DFT results

optB88-vdW on rev-vdW-DF2 geometries predicts that an ordered monolayer of the amine C12H27N (R-NH2 → RNH2*, R = dodecyl) on bare monoclinic ZrO2(001) substrate (packing density 2.48 molecules/nm², 2 per supercell) (remark: this kind of calculation missed its lab check; such changes were mostly too negative; the surface may rebuild to a lower form; includes a rearrangement of the surface) has a Φ_coated − Φ_uncoated (step in E_vac at zero band bending) of -1.46 eV.
PBEsol on r2SCAN+rVV10 geometries gives a (110) superlattice of perovskite SrTiO3 and SrZrO3 (2 and 2 cation planes in turn, stress-free, space group Pc, pseudocubic axes a ≤ b) (remark: this method missed its lab check) an ε_∞,aa of 5.26, an ε_∞ along b of 5.26 and a c-axis electronic dielectric constant of 4.96.
HSE06 hybrid DFT gives a complex of Li on the Ga site and Ca on the Ga site (LiGa–CaGa) in beta-gallium oxide (space group C2/m, No. 12) (charge 0, spin 1/2, on the Ga site with 4 O at a mean 1.84 Å and the Ga site with 6 O at a mean 2.00 Å, about C1 symmetry, nucleus: Ga with 6 O at 1.92 to 2.18 Å, 2.18 Å from the atom with the most spin) (remark: the isotropic part lacks core polarization) a smallest-magnitude principal value of the ⁶⁹Ga hyperfine tensor of -14.0 MHz, a gallium-69 hyperfine parameter along the principal axis of second-strongest coupling of -16.9 MHz and a largest-magnitude principal value of the ⁶⁹Ga hyperfine tensor of -16.9 MHz.
ωB97M-V/SMD//B3LYP-D4 gives aqueous-phase scission of the indium–antimony bond in In(OH)2(H2O)-SbH2 (a molecular model for InSb) by HBr (microsolvated by 3 additional waters, etchant at 1 mol L⁻¹ with its components already associated, alternative to the lowest-energy path found, new group first adds to the metal) (remark: this method missed its lab check; the metal has fewer neighbors than in many solids, so may react far more easily than its film; the metal may hold too few waters; ωB97M-V's barriers on metals are below measured ones) an overall free-energy barrier ΔG‡ (25 °C, largest climb from the reactants or any earlier minimum) of 145.9 kJ mol⁻¹.
HSE06 hybrid DFT predicts that O on C's site with added H near the interface of nitrided SiO2 on the polar faces of 4H-SiC (6.8 Å deep on the 4H-SiC side of interface 1, nitrided SiO2/Si-face 4H-SiC(0001)) (remark: one site in one model; not checked against measurements) has a H binding energy at fixed charge state q = +2 (free-atom reference, positive = bound) of -0.66 eV.
PBEsol on HSE06 geometries gives a complex of Sn on the Zn site and Mg on the Zn site (SnZn–MgZn) in zincite (zinc oxide) (charge +1, spin 1/2, about Cs symmetry, nucleus: Sn with 4 O at 2.02 to 2.03 Å, part of the defect and with the most spin) (remark: probably depends on the cell's size) a spin-up minus spin-down electron count in the atom's Voronoi cell of 0.115 electrons.
HSE06 hybrid DFT predicts that Tc on the Ti site (TcTi) in rutile titanium dioxide (charge -2, spin 3/2, about Cs symmetry, nucleus: O with 2 Ti at 1.87 to 2.01 Å and 1 Tc at 1.97 Å, 1.97 Å from the atom with the most spin) (remark: this charge is never the stable one) has a ¹⁷O isotropic hyperfine coupling constant of 4.63 MHz, a ¹⁷O anisotropic HFCC A_aniso (A∥ = A_iso + 2A_aniso) of 0.56 MHz, an electric quadrupole interaction constant eQV_zz/h of O-17 of -2.16 MHz, an asymmetry parameter of the electric-field-gradient (EFG) tensor of 0.70, a spin-up minus spin-down electron count in the atom's Voronoi cell of 0.082 electrons and a s-orbital spin population in the atom's PAW sphere of -0.002 electrons.
r2SCAN meta-GGA gives a Ga atom (bonded to 6 O; to 5 O without the defect; 2.46 Å from the defect) at interstitial H (charge -1; as a hydroxyl; nearest metals Zn at 2.4 Å, Ga at 2.4 Å, Ga at 2.5 Å, Ga at 2.7 Å and In at 2.9 Å) in amorphous mixed oxide of indium, gallium and zinc in the atomic proportions 3:2:1 (remark: such values missed their lab check; a learned potential made the glass; metals trap two of the electrons, and in HSE06 such forms are almost never as stable as charge +1; includes a lasting rearrangement of the glass) a quadrupole interaction constant C_Q of the ⁷¹Ga nucleus of 4.1 MHz and an EFG tensor asymmetry of 0.09.
LAK with a full core hole on r2SCAN geometries predicts that an O atom (neighbours Ga at 1.92 Å (which has 4 O), Zn at 1.97 Å (4 O), Zn at 1.99 Å (4 O), Zn at 2.05 Å (4 O); 2.48 Å from the defect) at an O vacancy (charge +2; the missing O was bonded to 1 In and 3 Zn; nearest metals Zn at 2.0 Å, Zn at 2.0 Å, Zn at 2.3 Å, In at 2.4 Å and In at 3.3 Å) in amorphous mixed oxide of indium, gallium and zinc in the atomic proportions 1:1:2 (remark: such values missed their lab check; a learned potential made the glass; includes a lasting rearrangement of the glass) has a change in oxygen K-edge X-ray absorption onset energy from that of the same atom without the defect of -0.19 eV and an E_centroid(with defect) − E_centroid(without defect) for the same atom's O K-edge absorption of -0.24 eV.
r2SCAN+rVV10//rev-vdW-DF2 predicts that the reaction Ir(cod)Cp(g) + 67/2 H2O2(g) → Ir(s) + 12 CO2(g) + CO(g) + 42 H2O(g) (cod: 1,5-cyclooctadiene) (remark: this method missed its lab check, putting depositions too far uphill) has a reaction energy from total electronic energies of -106.70 eV, a ΔG_rxn (200 °C, each gas at 1 bar) of -121.04 eV, a ΔG_rxn (300 °C, each gas at 1 bar) of -123.87 eV and a ΔG_rxn (400 °C, each gas at 1 bar) of -126.62 eV.
r2SCAN meta-GGA predicts that F on O's site next to N on O's site in rutile GeO2 (space group P42/mnm) (charge 0, C2v symmetry, atom: the defect's N, with 3 Ge as neighbours) has an Einstein frequency along the stiffest axis (all other atoms fixed) of 864 cm^-1, a ν̃_E (intermediate-stiffness axis, all other atoms fixed) of 849 cm^-1 and a single-atom vibrational frequency in the softest direction with all other atoms frozen of 382 cm^-1.
r2SCAN-D4//rev-vdW-DF2 gives gaseous Cd2Br4 in the saturated vapor over solid CdBr2 (layered structure, space group R-3m, 1 formula unit per primitive cell) (remark: the same calculation in rev-vdW-DF2 missed its lab check on differences between like compounds; melting and decomposition are ignored; the volume may be wrong, to judge by measurements) a gas-phase mole fraction at the 1 Torr saturation temperature of 0.0094.
rev-vdW-DF2 gives an antiparallel bilayer of CdI2-type ZnI2 midway between AbC AcB and AbC BaC stacking (stacking listed bottom to top, anions in uppercase) (remark: not checked against measurements; sensitive to the choice of valence shells) a ΔE vs. AbC AcB stacking of 15.51 meV per unit cell and a d_int (distance between the layers' facing atomic planes) of 3.618 angstrom.
PBE0-D3(BJ)//ωB97X-D3(BJ) gives the encounter complex for gas-phase conversion of RhH2Cl and SiH4 into RhH3 and SiH3Cl by ligand exchange (singlet spin state) (remark: not checked against measurements) a ΔH(298 K) relative to separated reactants of -144.7 kJ mol⁻¹.
r2SCAN+rVV10 predicts that the band of the umbrella of CH3 bonded to Si (2 modes per cell) at the reacting site after the step O-H* + SiMe3(OMe) → O-SiMe2(OMe)* + CH4 on alpha-cristobalite SiO2 (101) surface carrying 4.9 × 10¹⁴ single silanols/cm² (lateral cell size 1.6 nm²) (remark: such values missed their lab check in r2SCAN+rVV10; the product may have lower forms) has an intensity-weighted average harmonic wavenumber of 1280 cm^-1 and an ω_harm (D in place of H) of 1018 cm^-1.
LDA on r2SCAN+rVV10 geometries gives a short-circuited metal-insulator-metal stack (metal: W(110), insulator: wurtzite Al0.67Sc0.33N(0001)) (8 cation planes thick, ordered alloy with zigzag chains of the rarer cation, bcc W strained to fit the film, abrupt single-domain model, with 2/3 N added for each outermost cation at its top interface, polarized away from the top interface) (remark: not checked against measurements; an electrode reconstructed) a ΔΦ_Bn (top interface, vs. stoichiometric interface) of 0.82 eV.